Relaxed structures from a DFT study of B on C's site next to Ga on Si's site in SiC (P63mc)

They can include metastable forms and reference structures, such as a clean host or a free molecule. Learned potentials proposed many of the starting structures, and made any amorphous part.

A periodic cell (BC199GaSi199, charge -2), relaxed in HSE06:
400
Lattice="15.3638 0 0 -7.6819 13.3055 0 0 0 20.1123" pbc="T T T"
Si 3.062 0.006 0.009
Si 6.144 0.003 0.002
Si 9.22 0.003 0.002
Si 12.302 0.006 0.009
Si 1.549 2.662 0.01
Si 4.608 2.663 0.001
Si 7.682 2.663 0
Si 10.755 2.663 0.001
Si 13.814 2.662 0.01
Si 0 5.313 0.006
Si 3.076 5.321 0.002
Si 6.146 5.323 -0.001
Si 9.218 5.323 -0.001
Si 12.287 5.321 0.002
Si -1.538 7.981 0.003
Si 1.537 7.981 0.003
Si 4.611 7.984 0.002
Si 7.682 7.987 0
Si 10.752 7.984 0.002
Si -3.078 10.647 0.004
Si 0 10.645 0.002
Si 3.077 10.647 0.004
Si 6.153 10.648 0.006
Si 9.21 10.648 0.006
C 1.642 2.735 1.849
C 13.721 2.735 1.849
C 3.106 0 1.89
C 6.155 -0.001 1.887
C 9.208 -0.001 1.887
C 12.257 0 1.89
C 4.631 2.663 1.886
C 7.682 2.662 1.886
C 10.733 2.663 1.886
C -3.086 5.346 1.886
C 0 5.323 1.888
C 3.085 5.346 1.886
C 6.148 5.324 1.885
C 9.216 5.324 1.885
C -4.604 7.976 1.887
C -1.536 7.984 1.888
C 1.535 7.984 1.888
C 4.603 7.976 1.887
C 7.682 7.981 1.886
C -6.119 10.602 1.888
C -3.068 10.642 1.888
C 0 10.644 1.887
C 3.067 10.642 1.888
C 6.119 10.602 1.888
B 7.682 13.227 1.865
Ga 0 1.791 2.522
Si 3.072 1.784 2.503
Si 6.149 1.775 2.511
Si 9.214 1.775 2.511
Si 12.291 1.784 2.503
Si -1.555 4.433 2.504
Si 1.554 4.433 2.504
Si 4.609 4.436 2.509
Si 7.682 4.436 2.511
Si 10.755 4.436 2.509
Si -3.076 7.098 2.513
Si 0 7.089 2.513
Si 3.076 7.098 2.513
Si 6.145 7.098 2.511
Si 9.218 7.098 2.511
Si -4.606 9.745 2.512
Si 4.605 9.745 2.512
Si -1.536 9.757 2.514
Si 1.536 9.757 2.513
Si 7.682 9.766 2.51
Si -6.132 12.399 2.516
Si -3.068 12.424 2.512
Si 0 12.419 2.514
Si 3.067 12.424 2.512
Si 6.132 12.399 2.516
C 3.071 1.775 4.409
C 6.146 1.774 4.408
C 9.217 1.774 4.408
C 12.292 1.775 4.409
C -1.54 4.437 4.407
C 1.54 4.437 4.407
C 4.61 4.436 4.406
C 7.682 4.435 4.406
C 10.754 4.436 4.406
C -3.073 7.096 4.409
C 0 7.096 4.408
C 3.073 7.096 4.409
C 6.145 7.096 4.407
C 9.218 7.096 4.407
C -4.606 9.752 4.41
C -1.535 9.756 4.408
C 1.535 9.756 4.408
C 4.605 9.752 4.41
C 7.682 9.759 4.41
C -6.128 12.407 4.432
C -3.068 12.418 4.409
C 0 12.418 4.409
C 3.067 12.418 4.409
C 6.127 12.407 4.432
C 0 1.79 4.543
Si 0 0.008 5.016
Si 3.07 -0.001 5.026
Si 6.144 0 5.025
Si 9.219 0 5.025
Si 12.294 -0.001 5.026
Si -1.526 2.658 5.042
Si 1.525 2.658 5.042
Si 4.601 2.658 5.023
Si 7.682 2.66 5.025
Si 10.762 2.658 5.023
Si -3.069 5.319 5.024
Si 0 5.314 5.018
Si 3.069 5.319 5.024
Si 6.144 5.322 5.024
Si 9.22 5.322 5.024
Si -4.608 7.983 5.026
Si -1.536 7.981 5.024
Si 1.535 7.981 5.024
Si 4.608 7.983 5.026
Si 7.682 7.989 5.023
Si -6.143 10.649 5.029
Si -3.074 10.645 5.024
Si 0 10.644 5.025
Si 3.074 10.645 5.024
Si 6.142 10.649 5.029
C 3.077 0.002 6.921
C 6.146 0.001 6.916
C 9.217 0.001 6.916
C 12.287 0.002 6.921
C 1.55 2.669 6.939
C 4.612 2.663 6.916
C 7.682 2.662 6.915
C 10.752 2.663 6.916
C 13.813 2.669 6.939
C 0 5.321 6.914
C 3.075 5.323 6.917
C 6.146 5.322 6.914
C 9.218 5.322 6.914
C 12.288 5.323 6.917
C -1.537 7.983 6.915
C 1.536 7.983 6.915
C 4.609 7.982 6.916
C 7.682 7.982 6.915
C 10.754 7.982 6.916
C -3.073 10.644 6.915
C 0 10.644 6.915
C 3.072 10.644 6.915
C 6.145 10.638 6.923
C 9.219 10.638 6.923
C 7.682 13.294 6.929
Si 1.533 0.887 7.541
Si 4.608 0.889 7.542
Si 7.682 0.887 7.54
Si 10.756 0.889 7.542
Si 13.83 0.887 7.541
Si 0 3.544 7.543
Si 6.145 3.548 7.54
Si 9.218 3.548 7.54
Si -1.536 6.206 7.539
Si 1.536 6.206 7.539
Si 4.609 6.209 7.541
Si 7.682 6.209 7.539
Si 10.755 6.209 7.541
Si -3.073 8.87 7.54
Si 0 8.87 7.54
Si 3.073 8.87 7.54
Si 6.146 8.87 7.543
Si 9.218 8.87 7.543
Si -4.611 11.533 7.54
Si -1.537 11.532 7.54
Si 1.537 11.532 7.54
Si 4.611 11.533 7.54
Si 7.682 11.531 7.545
Si 3.076 3.549 7.55
Si 12.287 3.549 7.55
C 1.537 0.887 9.439
C 4.611 0.889 9.437
C 7.682 0.888 9.435
C 10.753 0.889 9.437
C 13.826 0.887 9.439
C 0 3.55 9.44
C 6.147 3.549 9.435
C 9.217 3.549 9.435
C 3.078 3.551 9.444
C 12.285 3.551 9.443
C -1.537 6.209 9.435
C 1.537 6.209 9.435
C 4.61 6.209 9.435
C 7.682 6.209 9.434
C 10.754 6.209 9.435
C -3.073 8.87 9.435
C 0 8.87 9.434
C 3.073 8.87 9.435
C 6.145 8.868 9.437
C 9.218 8.868 9.437
C -4.609 11.531 9.436
C -1.536 11.532 9.434
C 1.536 11.532 9.434
C 4.609 11.531 9.436
C 7.682 11.527 9.441
Si 0 -0.001 10.054
Si 3.072 0.001 10.054
Si 6.145 0.001 10.054
Si 9.218 0.001 10.054
Si 12.291 0.001 10.054
Si -1.538 2.661 10.054
Si 1.537 2.661 10.054
Si 4.611 2.662 10.057
Si 7.682 2.662 10.054
Si 10.753 2.662 10.057
Si -3.074 5.323 10.056
Si 0 5.322 10.054
Si 3.074 5.323 10.057
Si 6.146 5.322 10.054
Si 9.218 5.322 10.054
Si -4.61 7.983 10.054
Si -1.537 7.983 10.054
Si 1.536 7.983 10.054
Si 4.609 7.983 10.054
Si 7.682 7.982 10.055
Si -6.146 10.643 10.055
Si -3.073 10.645 10.053
Si 0 10.645 10.054
Si 3.073 10.645 10.053
Si 6.146 10.643 10.055
C 0 0 11.941
C 3.074 0 11.941
C 6.146 0 11.941
C 9.217 0 11.941
C 12.29 0 11.941
C -1.537 2.662 11.941
C 1.537 2.662 11.941
C 4.611 2.661 11.943
C 7.682 2.661 11.941
C 10.753 2.661 11.943
C -3.073 5.324 11.943
C 0 5.324 11.941
C 3.073 5.324 11.943
C 6.146 5.323 11.941
C 9.218 5.323 11.941
C -4.609 7.983 11.941
C -1.536 7.984 11.941
C 1.536 7.984 11.941
C 4.608 7.983 11.941
C 7.682 7.983 11.942
C -6.145 10.644 11.942
C -3.072 10.644 11.94
C 0 10.645 11.941
C 3.071 10.644 11.94
C 6.144 10.644 11.942
Si 0 1.774 12.569
Si 3.073 1.774 12.57
Si 6.146 1.774 12.571
Si 9.218 1.774 12.571
Si 12.291 1.774 12.57
Si -1.536 4.436 12.57
Si 1.536 4.436 12.57
Si 4.609 4.436 12.571
Si 7.682 4.435 12.57
Si 10.755 4.436 12.571
Si -3.073 7.097 12.571
Si 0 7.097 12.571
Si 3.072 7.097 12.571
Si 6.145 7.097 12.571
Si 9.218 7.097 12.571
Si -4.608 9.757 12.569
Si -1.536 9.758 12.571
Si 1.536 9.758 12.571
Si 4.608 9.757 12.569
Si 7.682 9.758 12.57
Si -6.146 12.419 12.569
Si -3.072 12.418 12.57
Si 0 12.418 12.571
Si 3.072 12.418 12.57
Si 6.145 12.419 12.569
C 0 1.775 14.457
C 3.073 1.775 14.459
C 6.146 1.774 14.46
C 9.217 1.774 14.46
C 12.29 1.775 14.459
C -1.537 4.438 14.458
C 1.536 4.438 14.458
C 4.609 4.436 14.461
C 7.682 4.435 14.461
C 10.754 4.436 14.461
C -3.072 7.098 14.46
C 0 7.098 14.462
C 3.072 7.098 14.46
C 6.145 7.097 14.461
C 9.218 7.097 14.461
C -4.607 9.757 14.458
C -1.536 9.758 14.462
C 1.536 9.758 14.462
C 4.606 9.757 14.458
C 7.682 9.758 14.459
C -6.145 12.419 14.457
C -3.071 12.418 14.459
C 0 12.418 14.462
C 3.071 12.418 14.459
C 6.144 12.419 14.457
Si 0 0.001 15.084
Si 3.073 -0.001 15.083
Si 6.145 0 15.085
Si 9.218 0 15.085
Si 12.29 0 15.083
Si -1.536 2.663 15.083
Si 1.535 2.663 15.083
Si 4.609 2.66 15.083
Si 7.682 2.661 15.085
Si 10.754 2.66 15.083
Si -3.072 5.324 15.083
Si 0 5.322 15.086
Si 3.072 5.324 15.083
Si 6.145 5.323 15.085
Si 9.218 5.323 15.085
Si -4.608 7.985 15.085
Si -1.536 7.984 15.086
Si 1.536 7.984 15.086
Si 4.608 7.985 15.085
Si 7.682 7.985 15.084
Si -6.143 10.645 15.08
Si -3.073 10.645 15.086
Si 0 10.645 15.086
Si 3.072 10.645 15.086
Si 6.143 10.645 15.08
C 0 0 16.96
C 3.076 -0.001 16.96
C 6.146 0 16.968
C 9.217 0 16.968
C 12.287 -0.001 16.96
C -1.538 2.666 16.959
C 1.537 2.666 16.959
C 4.611 2.661 16.963
C 7.682 2.661 16.967
C 10.752 2.661 16.963
C -3.074 5.326 16.963
C 0 5.323 16.968
C 3.073 5.326 16.963
C 6.146 5.323 16.967
C 9.218 5.323 16.967
C -4.609 7.984 16.967
C -1.537 7.984 16.97
C 1.536 7.984 16.97
C 4.608 7.984 16.967
C 7.682 7.984 16.967
C -6.141 10.642 16.956
C -3.073 10.645 16.969
C 0 10.645 16.97
C 3.072 10.645 16.969
C 6.14 10.642 16.956
Si 1.54 0.891 17.596
Si 4.607 0.887 17.601
Si 7.682 0.887 17.601
Si 10.757 0.887 17.601
Si 13.823 0.891 17.596
Si 0 3.545 17.605
Si 6.145 3.548 17.599
Si 9.219 3.548 17.599
Si 3.075 3.551 17.595
Si 12.288 3.551 17.595
Si -1.536 6.208 17.602
Si 1.536 6.208 17.602
Si 4.608 6.211 17.599
Si 7.682 6.211 17.6
Si 10.755 6.211 17.599
Si -3.073 8.871 17.602
Si 0 8.87 17.602
Si 3.073 8.871 17.602
Si 6.145 8.873 17.6
Si 9.218 8.873 17.6
Si -4.612 11.534 17.602
Si -1.538 11.532 17.602
Si 1.537 11.532 17.602
Si 4.612 11.534 17.602
Si 7.682 11.523 17.588
C 7.682 11.507 19.447
C 1.55 0.897 19.461
C 4.611 0.888 19.489
C 7.682 0.888 19.489
C 10.752 0.888 19.489
C 13.813 0.897 19.461
C 0 3.547 19.49
C 6.148 3.55 19.487
C 9.215 3.55 19.487
C 3.085 3.557 19.471
C 12.279 3.557 19.471
C -1.537 6.21 19.49
C 1.537 6.21 19.49
C 4.611 6.212 19.487
C 7.682 6.21 19.488
C 10.752 6.212 19.487
C -3.073 8.871 19.491
C 0 8.871 19.492
C 3.072 8.871 19.491
C 6.143 8.868 19.487
C 9.22 8.868 19.487
C -4.61 11.532 19.49
C -1.537 11.532 19.491
C 1.536 11.532 19.491
C 4.61 11.532 19.49
Si 7.682 13.298 20.1

A periodic cell (BC199GaSi199), relaxed in DD-r2SCAN (15.1% exact exchange):
400
Lattice="15.3472 0 0 -7.6736 13.291 0 0 0 20.0951" pbc="T T T"
Si 3.073 0.005 -0.002
Si 6.142 0.003 -0.001
Si 9.205 0.003 -0.001
Si 12.274 0.005 -0.002
Si -1.535 7.973 -0.001
Si 1.534 7.973 -0.001
Si 7.673 7.983 0
Si -3.068 10.635 0
Si 0 10.633 0
Si 3.067 10.635 0
C 1.636 2.677 1.829
C 13.711 2.677 1.829
B 7.673 13.026 1.785
C 3.123 0.004 1.888
C 6.154 0 1.883
C 9.193 0 1.883
C 12.224 0.004 1.888
C 4.63 2.662 1.881
C 7.673 2.663 1.882
C 10.716 2.662 1.881
C 0 5.301 1.882
C 3.082 5.322 1.878
C 6.143 5.323 1.882
C 9.204 5.323 1.882
C 12.265 5.322 1.878
C -4.604 7.972 1.882
C -1.533 7.968 1.884
C 1.532 7.968 1.884
C 4.603 7.972 1.882
C 7.673 7.983 1.886
C -6.129 10.617 1.884
C -3.061 10.63 1.887
C 0 10.629 1.885
C 3.061 10.63 1.887
C 6.128 10.617 1.884
Si 3.104 1.776 2.511
Si 6.15 1.773 2.512
Si 9.197 1.773 2.512
Si 12.243 1.776 2.511
Si -1.553 4.43 2.505
Si 1.552 4.43 2.505
Si 4.614 4.431 2.51
Si 7.673 4.433 2.511
Si 10.732 4.431 2.51
Si -3.069 7.088 2.513
Si 0 7.078 2.512
Si 3.068 7.088 2.513
Si 6.14 7.092 2.513
Si 9.206 7.092 2.513
Si -4.589 9.739 2.519
Si -1.53 9.74 2.514
Si 1.53 9.74 2.514
Si 4.588 9.739 2.519
Si 7.673 9.754 2.523
Si -3.04 12.405 2.516
Si 0 12.402 2.513
Si 3.04 12.405 2.516
Ga 0 1.941 2.577
Si -6.038 12.396 2.572
Si 6.037 12.396 2.572
C 3.076 1.767 4.406
C 6.142 1.77 4.404
C 9.205 1.77 4.404
C 12.271 1.767 4.406
C -1.537 4.415 4.399
C 1.536 4.415 4.399
C 4.607 4.428 4.402
C 7.673 4.43 4.402
C 10.74 4.428 4.402
C -3.068 7.082 4.403
C 0 7.078 4.402
C 3.068 7.082 4.403
C 6.139 7.089 4.404
C 9.208 7.089 4.403
C -4.599 9.74 4.407
C -1.533 9.74 4.404
C 1.532 9.74 4.404
C 4.599 9.74 4.407
C 7.673 9.752 4.411
C -6.113 12.394 4.447
C -3.06 12.401 4.408
C 0 12.4 4.405
C 3.06 12.401 4.408
C 6.112 12.394 4.447
C 0 1.752 4.512
Si 3.085 -0.001 5.045
Si 12.261 -0.001 5.045
Si 1.544 2.644 5.048
Si 13.802 2.644 5.048
Si 4.608 2.656 5.026
Si 7.673 2.658 5.025
Si 10.739 2.656 5.026
Si 0 5.304 5.02
Si 3.069 5.308 5.023
Si 6.14 5.316 5.024
Si 9.207 5.316 5.024
Si 12.277 5.308 5.023
Si -4.602 7.969 5.026
Si -1.533 7.967 5.024
Si 1.533 7.967 5.024
Si 4.602 7.969 5.026
Si 7.673 7.975 5.027
Si -6.131 10.624 5.041
Si -3.065 10.629 5.028
Si 0 10.628 5.025
Si 3.064 10.629 5.028
Si 6.131 10.624 5.041
Si -1.53 13.289 5.028
Si 1.53 13.289 5.028
Si 7.673 13.272 5.046
C 3.077 -0.001 6.923
C 12.27 -0.001 6.923
C 1.543 2.656 6.927
C 4.607 2.657 6.911
C 7.673 2.657 6.909
C 10.74 2.657 6.911
C 13.804 2.656 6.927
C 0 5.309 6.906
C 3.069 5.312 6.908
C 6.139 5.315 6.908
C 9.208 5.315 6.908
C 12.277 5.312 6.908
C -1.534 7.97 6.908
C 1.534 7.97 6.908
C 4.603 7.97 6.91
C 7.673 7.972 6.911
C 10.744 7.97 6.91
C -3.068 10.629 6.911
C 0 10.629 6.909
C 3.067 10.629 6.911
C 6.136 10.624 6.921
C 9.21 10.624 6.921
C -1.533 13.29 6.912
C 1.533 13.29 6.912
C 7.673 13.274 6.929
Si 1.535 0.88 7.546
Si 4.608 0.886 7.544
Si 7.673 0.885 7.539
Si 10.738 0.886 7.544
Si 13.811 0.88 7.546
Si 0 3.539 7.542
Si 3.074 3.542 7.545
Si 6.14 3.543 7.538
Si 9.207 3.543 7.538
Si 12.273 3.542 7.545
Si -1.535 6.197 7.535
Si 1.534 6.197 7.535
Si 4.603 6.199 7.537
Si 7.673 6.2 7.537
Si 10.743 6.199 7.537
Si -3.068 8.857 7.537
Si 0 8.857 7.536
Si 3.068 8.857 7.537
Si 6.137 8.854 7.543
Si 9.209 8.854 7.543
Si -4.602 11.515 7.543
Si -1.534 11.517 7.538
Si 1.533 11.517 7.538
Si 4.601 11.515 7.543
Si 7.673 11.509 7.551
C 1.535 0.883 9.434
C 4.606 0.886 9.432
C 7.673 0.886 9.428
C 10.74 0.886 9.432
C 13.811 0.883 9.434
C 0 3.542 9.43
C 3.072 3.544 9.432
C 6.139 3.544 9.428
C 9.207 3.544 9.428
C 12.274 3.544 9.432
C -1.535 6.2 9.425
C 1.534 6.2 9.425
C 4.604 6.201 9.427
C 7.673 6.201 9.427
C 10.743 6.201 9.427
C -3.069 8.858 9.427
C 0 8.859 9.426
C 3.069 8.858 9.427
C 6.138 8.857 9.431
C 9.209 8.857 9.431
C -4.603 11.516 9.431
C -1.534 11.518 9.428
C 1.534 11.518 9.428
C 4.603 11.516 9.431
C 7.673 11.513 9.436
Si 6.14 -0.001 10.049
Si 9.207 -0.001 10.049
Si 1.536 2.657 10.049
Si 7.673 2.658 10.048
Si 13.811 2.657 10.049
Si -3.07 5.316 10.048
Si 0 5.315 10.047
Si 3.07 5.316 10.048
Si 6.139 5.316 10.048
Si 9.208 5.316 10.048
Si -4.604 7.972 10.048
Si -1.535 7.972 10.047
Si 1.534 7.972 10.047
Si 4.603 7.972 10.048
Si 7.673 7.972 10.05
Si -3.068 10.631 10.048
Si 0 10.631 10.048
Si 3.068 10.631 10.048
Si 4.606 2.658 10.051
Si 10.74 2.658 10.051
Si -6.138 10.629 10.051
Si 6.137 10.629 10.051
Si -4.603 13.289 10.05
Si 4.602 13.289 10.05
Si 7.673 13.288 10.051
C 0 -0.001 11.933
C 3.071 -0.001 11.932
C 6.14 -0.001 11.932
C 9.207 -0.001 11.932
C 12.276 -0.001 11.932
C -1.536 2.659 11.931
C 1.535 2.659 11.931
C 4.605 2.659 11.933
C 7.673 2.659 11.931
C 10.741 2.659 11.933
C -3.07 5.318 11.931
C 0 5.318 11.929
C 3.07 5.318 11.931
C 6.139 5.317 11.931
C 9.208 5.317 11.931
C -4.604 7.974 11.932
C -1.535 7.974 11.931
C 1.534 7.974 11.931
C 4.603 7.974 11.932
C 7.673 7.974 11.933
C -6.138 10.632 11.933
C -3.068 10.632 11.931
C 0 10.632 11.932
C 3.068 10.632 11.931
C 6.137 10.632 11.933
Si 0 1.773 12.557
Si 3.07 1.773 12.558
Si 6.14 1.772 12.559
Si 9.207 1.772 12.559
Si 12.276 1.773 12.558
Si -1.535 4.432 12.557
Si 1.535 4.432 12.557
Si 4.604 4.431 12.559
Si 7.673 4.431 12.559
Si 10.742 4.431 12.559
Si -3.069 7.09 12.559
Si 0 7.089 12.559
Si 3.069 7.09 12.559
Si 6.138 7.089 12.56
Si 9.208 7.089 12.56
Si -4.603 9.746 12.559
Si -1.534 9.746 12.56
Si 1.534 9.746 12.56
Si 4.602 9.746 12.559
Si 7.673 9.747 12.56
Si -6.138 12.405 12.558
Si -3.068 12.404 12.558
Si 0 12.404 12.56
Si 3.067 12.404 12.558
Si 6.138 12.405 12.558
C 0 1.776 14.444
C 3.071 1.774 14.446
C 6.14 1.772 14.448
C 9.207 1.772 14.448
C 12.276 1.774 14.446
C -1.535 4.435 14.444
C 1.535 4.435 14.444
C 4.605 4.433 14.448
C 7.673 4.432 14.449
C 10.742 4.433 14.448
C -3.07 7.092 14.448
C 0 7.091 14.449
C 3.069 7.092 14.448
C 6.139 7.091 14.45
C 9.208 7.091 14.45
C -4.603 9.748 14.448
C -1.534 9.748 14.45
C 1.534 9.748 14.45
C 4.602 9.748 14.448
C 7.673 9.749 14.449
C -6.138 12.407 14.446
C -3.067 12.405 14.446
C 0 12.405 14.45
C 3.066 12.405 14.446
C 6.137 12.407 14.446
Si 0 0.003 15.062
Si 3.073 0.001 15.063
Si 6.14 0.001 15.069
Si 9.207 0.001 15.069
Si 12.274 0.001 15.063
Si -1.536 2.664 15.061
Si 1.535 2.664 15.061
Si 4.606 2.659 15.066
Si 7.673 2.659 15.069
Si 10.741 2.659 15.066
Si -3.07 5.32 15.066
Si 0 5.319 15.067
Si 3.07 5.32 15.066
Si 6.139 5.319 15.069
Si 9.208 5.319 15.069
Si -4.604 7.977 15.07
Si -1.535 7.976 15.07
Si 1.534 7.976 15.07
Si 4.604 7.977 15.07
Si 7.673 7.977 15.07
Si -6.137 10.635 15.065
Si -3.068 10.634 15.07
Si 0 10.634 15.071
Si 3.068 10.634 15.07
Si 6.136 10.635 15.065
C 0 0.007 16.944
C 3.076 0.001 16.942
C 12.27 0.001 16.942
C -1.538 2.668 16.939
C 1.538 2.668 16.939
C 4.608 2.66 16.948
C 10.739 2.66 16.948
C -3.071 5.323 16.948
C 3.071 5.323 16.948
C -6.135 10.636 16.947
C 6.135 10.636 16.947
C 6.14 0.002 16.953
C 9.207 0.002 16.953
C 7.673 2.661 16.952
C 0 5.32 16.951
C 6.14 5.32 16.953
C 9.207 5.32 16.953
C -4.605 7.979 16.954
C -1.535 7.977 16.954
C 1.534 7.977 16.954
C 4.604 7.979 16.954
C 7.673 7.979 16.954
C -3.069 10.635 16.955
C 0 10.634 16.955
C 3.068 10.635 16.955
Si 1.547 0.897 17.555
Si 4.607 0.889 17.58
Si 7.673 0.889 17.581
Si 10.74 0.889 17.58
Si 13.799 0.897 17.555
Si 0 3.547 17.575
Si 6.14 3.548 17.58
Si 9.206 3.548 17.58
Si 3.076 3.551 17.57
Si 12.27 3.551 17.57
Si -1.535 6.204 17.58
Si 1.535 6.204 17.58
Si 4.605 6.207 17.58
Si 7.673 6.207 17.582
Si 10.741 6.207 17.58
Si -3.069 8.863 17.583
Si 0 8.862 17.583
Si 3.069 8.863 17.583
Si 6.138 8.865 17.581
Si 9.208 8.865 17.581
Si -4.603 11.524 17.58
Si -1.534 11.521 17.583
Si 1.534 11.521 17.583
Si 4.602 11.524 17.58
Si 7.673 11.518 17.559
C 1.558 0.904 19.43
C 13.789 0.904 19.43
C 7.673 11.506 19.446
C 4.608 0.89 19.471
C 7.673 0.89 19.471
C 10.738 0.89 19.471
C 0 3.542 19.466
C 3.084 3.555 19.452
C 6.142 3.55 19.469
C 9.204 3.55 19.469
C 12.262 3.555 19.452
C -1.536 6.202 19.472
C 1.535 6.202 19.472
C 4.607 6.209 19.47
C 7.673 6.21 19.473
C 10.739 6.209 19.47
C -3.069 8.863 19.474
C 0 8.861 19.474
C 3.068 8.863 19.474
C 6.138 8.867 19.473
C 9.209 8.867 19.473
C -4.602 11.524 19.473
C -1.534 11.521 19.474
C 1.533 11.521 19.474
C 4.602 11.524 19.473
Si 0 0.036 19.983
Si 1.554 2.667 20.069
Si 4.61 2.663 20.09
Si 7.673 2.662 20.093
Si 10.737 2.663 20.09
Si 13.793 2.667 20.069
Si 0 5.312 20.09
Si 3.075 5.319 20.086
Si 6.14 5.322 20.092
Si 9.206 5.322 20.092
Si 12.272 5.319 20.086
Si -4.604 7.978 20.092
Si 4.604 7.978 20.092
Si -6.136 10.641 20.091
Si 6.136 10.641 20.091
